Al2NiCo(010) surface in Pmc2_1, No. 26, 4.9 Å thick layer by revPBE -> work function 3.48 eV
NiPtSi2(110) surface in P4mm, No. 99, 4.6 Å thick layer by vdW-DF2 -> work function 4.87 eV
orthorhombic PtSi(100) surface, 8.4 Å thick layer by PBE -> work function 4.98 eV [experiment: PtSi (Pnma): work function 5.4 eV (300 K)]
MoTiC2(10-10) surface in R-3m, No. 166, 4.4 Å thick layer by PW91 -> work function 4.37 eV